{"formula": "BeCd3Se4 (beryllium cadmium selenide)", "sg": "P-43m", "xc": "DD-r2SCANH", "calculated band gap [eV]": 2.33}